Crystal & Symmetry & Case & Method & Result \\
\hline
CsAgC2 & P42/mmc, no. 131 & silicon substituting for carbon, 1 in 16 & r²SCAN & lattice parameter a 5.312 Å; unit-cell parameter c 8.622 Å; average distance from the dopant site to its nearest neighbor 1.655 Å; per-atom volume change ΔV/V_0 0.342 % \\
Cs3RbK2Bi2 & P3m1, no. 156 & sodium substituting for rubidium, 1 in 4 & r²SCAN & lattice parameter a 6.338 Å; unit-cell parameter c 11.96 Å; ⟨d⟩ from the doped site to its 11 NNs 4.080 Å; per-atom volume change ΔV/V_0 -1.130 % \\